Computed values

| formula | space group | functional | result |
|---|---|---|---|
| Hg6SSe2Te3 | P3m1 | PBEsol | bulk modulus 46 GPa |
| K<sub>2</sub>ClBr | R-3m, #166 | PET-OMat-S+D3(BJ) (machine-learned potential) | lowest optical phonon at the zone centre (negative if imaginary) 88.43 cm⁻¹ |